Calculations on LiBeB₂N₃ (Cm) with PBE yield a mass per unit volume of 1.91 g/cc, an energy relative to competing phases of 13 meV/atom and an energy of cohesion of 5.89 eV atom⁻¹.
With r2SCAN, we obtain for AgTeS (P2₁3) a mass per unit volume of 6.13 g/cc, an energy relative to competing phases of 47 meV/atom, an energy of cohesion of 2.73 eV atom⁻¹ and an electronic density of states at the Fermi level N(E_F) of 0.57 per eV per atom.
With PBEsol, we obtain for double perovskite barium indium niobate a mass per unit volume of 6.80 g/cc.
With r2SCAN+rVV10, we obtain for ZrBrCl (P3̄m1) a mass per unit volume of 4.94 g/cc, an energy relative to competing phases of 10 meV/atom and an energy of cohesion of 4.69 eV atom⁻¹.